Calculated properties

Cd$_4$PbS$_5$ (cadmium lead sulfide) [R3m, #160] (in the unit cell of Cd$_4$HgS$_5$) was studied in r2SCAN, where its calculated min. direct gap equals 1.790 eV.